Calculated properties

[DFT-r2SCAN] Ba4Nd2Cu2O9 (space group P-4n2): MFA critical temperature neglecting the 4f magnetic moments = 424 K, Weiss constant θ without 4f-electron moments = -339 K, bandwidth of spin-wave excitations = 358 meV, maximum spin-wave velocity = 200 km s⁻¹
[r2SCAN+U] SrHo2CuO5 (space group Pnma): MFA critical temperature neglecting the 4f magnetic moments = 28 K, Weiss constant θ without 4f-electron moments = -31 K, bandwidth of spin-wave excitations = 15 meV, maximum spin-wave velocity = 12 km s⁻¹, velocity of the slowest spin waves = 1.4 km s⁻¹
[DFT-r2SCAN] barium samarium cobalt oxide (BaSm2CoO5) (space group #71): MFA critical temperature neglecting the 4f magnetic moments = 305 K, Weiss constant θ without 4f-electron moments = -299 K, bandwidth of spin-wave excitations = 55 meV, maximum spin-wave velocity = 32 km s⁻¹
[DFT-r2SCAN] Pr5Ru2O12 (space group C2/m): MFA critical temperature neglecting the 4f magnetic moments = 600 K, Weiss constant θ without 4f-electron moments = 413 K, bandwidth of spin-wave excitations = 229 meV, maximum spin-wave velocity = 17 km s⁻¹